Calculated properties

With PBE+U, we obtain for LiCrSnO4 (lithium chromium tin oxide) [Imma] a largest spin moment on one atom of 2.970 μB. Calculations on KNaTiO3 [C2/c] (-1.5% uniaxial strain along [010]) with DFT (PBEsol) (remark: doubtful) yield a hole mass (harmonic mean over directions) of 2.304 m_e.